Computed values

SnNb2SiP6O24 (R3), (2-1-13) surface; DFT-r2SCAN (remark: may be polar); surface energy per unit area 1.36 J/m²
Ga2TeS2 (I41md); DD-RSH-CAM with spin-orbit coupling; theoretical electronic band gap 3.36 eV
Ta4BS5 (C2/m); DFT-r2SCAN; atomic volume 17.6 A^3/atom
CaGa2S4 (Cccm), neutral S vacancy, S-rich; DFT-r2SCAN; energy of formation 2.89 eV